Computed values

At the r2SCAN+rVV10 level, vanadium ditelluride (VTe2) (space group P-3m1, No. 164) shows a frozen-geometry energy gain of ferromagnetic over antiparallel order of -12.9 meV per magnetic atom, a change in E_AFM − E_FM per 1% volume expansion of 1.77 meV per magnetic atom, a ratio of local moment magnitudes in the ferromagnetic state to those in the antiferromagnetic state of 1.02 and a relative volume difference between parallel and antiparallel spin alignments (parallel minus antiparallel) of 1.13 %.
At the r2SCAN meta-GGA level, MnIrAs (space group F-43m, No. 216) shows a frozen-geometry energy gain of ferromagnetic over antiparallel order of 57.9 meV per magnetic atom, a change in E_AFM − E_FM per 1% volume expansion of -4.52 meV per magnetic atom, a relative volume difference between parallel and antiparallel spin alignments (parallel minus antiparallel) of -0.92 % and a ratio of local moment magnitudes in the ferromagnetic state to those in the antiferromagnetic state of 1.02.